A F dopant on a Se site (FSe) in silver indium selenide AgIn5Se8 (P-42m) (site 4n at 0.28 0.28 0.88) was studied in r²SCAN+rVV10 with HSE06 band edges, where its trap level Et − Ev (+/0) equals 1.17 eV and its trap depth Ec − Et (+/0) equals 0.02 eV.